When the band of the Si-F stretch of F bonded to Ru and Si (mixed with the Si-F stretch of F bonded to Si; one mode per cell) at the reacting site before the step F* + SiF3* → SiF4 (earlier: SiF4 dissociates at its bond to F) on bare Ru(0001) (1.0 nm² cell) is calculated with rev-vdW-DF2 (remark: such values missed their lab check in r2SCAN+rVV10), the wave number (harmonic) is 689 cm-1.
When the band of the C-C stretch of CH2 bonded to C and N (mixed with the Si-O stretch of OH bonded to Si; one mode per cell) at the reacting site after the step O-H* + SiMe3(NC4H8) → O-SiMe2(NC4H8)* + CH4 on OH-terminated amorphous SiO$_2$ (4.1 OH nm⁻²) (cell covering 1.5 square nanometres) is calculated with rev-vdW-DF2 (remark: such values missed their lab check in r2SCAN+rVV10; one small patch, and a learned potential made the glass; the product may have lower forms), the wave number (harmonic) is 910 cm-1.
We ran r²SCAN on a Li-on-Zn substitution in B4 ZnO (charge -1, C3v symmetry, local vibrational mode: the 2nd highest of 2, in a phonon gap) (remark: its lab check passed, but had no case like this) and found that its wave number within the harmonic approximation is 345 cm-1, its harmonic frequency with ⁶Li replacing ⁷Li at the defect's Li site is 348 cm-1 and its harmonic vibrational frequency with ¹⁸O substituted for ¹⁶O at an O site 1.98 Å from the defect Li atom is 338 cm-1.
When a loss peak (mostly the antisymmetric C-H stretch of CH3 bonded to C) in the infrared difference spectrum (after less before, reacting groups only, field normal to the surface, 20 cm-1 line width) of the step O-H* + O-ZnEt* → (O)2Zn* + C2H6 (earlier: ZnEt2 binds at O-H and loses Et as C2H6) on amorphous InGaZnO4 with 6.9 OH per nm² (1.2 nm² cell) is calculated with r²SCAN+rVV10 (remark: such values missed their lab check in r2SCAN+rVV10; one small patch, and a learned potential made the glass; the product may have lower forms), the wave number (harmonic) is 3053 cm-1.
We ran r²SCAN+rVV10 on the band of the Al-O stretch of OH bonded to two Al and Hf (mixed with the C-C stretch of CH3 bonded to C; one mode per cell) at the reacting site after the step O-H* + Hf(MeCp)2Me(OMe) → O-Hf(MeCp)2(OMe)* + CH4 on hydroxylated α-Al2O3(0001), with 15.3 bridging OH per nm² (1.4 nm² cell) (remark: such values missed their lab check in r2SCAN+rVV10; the product may have lower forms) and found that its wave number (harmonic) is 640 cm-1.
When the band of the Si-N stretch of NH2 bonded to Hf and Si (4 modes per cell) at the reacting site after the step N-H* + Hf(OMe)4 → N-Hf(OMe)3* + MeOH on (0001)-oriented β-Si$_3$N$_4$ with 6.0 NH$_2$ and 6.0 NH surface species per nm² (cell covering 1.5 square nanometres) is calculated with rev-vdW-DF2 (remark: such values missed their lab check in r2SCAN+rVV10; the product may have lower forms), the mean harmonic wavenumber weighted by IR intensity is 798 cm-1.
When the band of the bend of SiH bonded to three Si (8 modes per cell) at the reacting site after the step SnCl4(g) → SnCl3* + Cl* (at two bonded surface atoms (bare Si and bare Si)) on otherwise H-terminated Si(110) (cell covering 1.3 square nanometres) is calculated with rev-vdW-DF2 (remark: the product may have lower forms), the mean harmonic wavenumber weighted by IR intensity is 605 cm-1.
We ran rev-vdW-DF2 on the band of the rock of CH3 bonded to Si (the highest in wavenumber of 3 such; 3 modes per cell) at the reacting site after the step SiMe3(NMe2) → SiMe3* + NMe2* on bare (110) facet of GaAs (cell covering 1.4 square nanometres) (remark: the product may have lower forms) and found that its mean harmonic wavenumber weighted by IR intensity is 827 cm-1.
We ran PBEsol at r²SCAN's lattice on an Al-on-Y substitution in cubic Y$_2$O$_3$ (Ia$\bar{3}$, cubic) (charge +1, C1 but nearly C2 symmetry, local vibrational mode: the only one, mainly a stretch of O-Al) (remark: its lab check passed, but had no case like this; may lie within the host's longitudinal optical band) and found that its wave number within the harmonic approximation is 595 cm-1.
When O on As's site next to a vacancy of Al in zinc-blende AlAs (F-43m) (charge 0, C3v symmetry, local vibrational mode: the 5th highest of 5, 2-fold degenerate, in a phonon gap) is calculated with r²SCAN (remark: its lab check passed, but had no case like this; the ground state's spin is unsure), the wave number within the harmonic approximation is 243 cm-1 and the harmonic vibrational frequency with ¹⁸O substituted for ¹⁶O at the defect O atom is 242 cm-1.
We ran r²SCAN+rVV10 on a loss peak (mostly the umbrella of CH3 bonded to Si) in the infrared difference spectrum (after less before, reacting groups only, field normal to the surface, 20 cm-1 line width) of the step SiMe3* → SiMe2* + Me* (earlier: SiMe3(NMe2) dissociates at its bond to NMe2) on clean Al(111) surface (cell covering 1.1 square nanometres) (remark: such values missed their lab check in r2SCAN+rVV10; the product may have lower forms) and found that its wave number (harmonic) is 1251 cm-1.
When F on S's site next to O on S's site in 2H-MoS2 (P63/mmc) (2H polytype, at the measured lattice, charge +1, C3v symmetry, local vibrational mode: the 2nd highest of 3, 2-fold degenerate) is calculated with HSE, the wave number within the harmonic approximation is 522 cm-1.
We ran r²SCAN+rVV10 on the band of the in-plane vibration of H bonded to three Rh (the lower in wavenumber of 2 such; one mode per cell) at the reacting site before the step OMe* + H* → MeOH (earlier: MeOH dissociates at a bond to H) on clean Rh(111) surface (cell covering 1.0 square nanometres) (remark: such values missed their lab check in r2SCAN+rVV10) and found that its wave number (harmonic) is 726 cm-1 and its harmonic frequency of the deuterated isotopologue (D replacing H) is 514 cm-1.
We ran r²SCAN+rVV10 on a gain peak (mostly the C-H stretch of CH bonded to two C and Ru) in the infrared difference spectrum (after less before, reacting groups only, field normal to the surface, 20 cm-1 line width) of the step RuCp2 → Ru(C5H5)* + C5H5* on clean Ir(111) surface (cell covering 1.0 square nanometres) (remark: such values missed their lab check in r2SCAN+rVV10; the product may have lower forms) and found that its wave number (harmonic) is 3238 cm-1.
We ran rev-vdW-DF2 on the band of the bend of OH bonded to Si (mixed with the Si-O stretch of OH bonded to Si; motion of the slab's own bonds; one mode per cell) at the reacting site before the step O-H* + Hf(NMe2)4 → O-Hf(NMe2)3* + HNMe2 on Si$_{0.5}$Ge$_{0.5}$(100) with OH on the Si atom and H on the Ge atom of every dimer, alternating sides along the row (cell covering 1.2 square nanometres) (remark: one random arrangement of the alloy) and found that its wave number (harmonic) is 855 cm-1.
When a defect pair of an interstitial H atom and a vacant N site in wurtzite AlN (charge -2, Cs symmetry, local vibrational mode: the 2nd highest of 3) is calculated with r²SCAN, the wave number within the harmonic approximation is 1451 cm-1 and the harmonic frequency with the defect's H replaced by D is 1059 cm-1.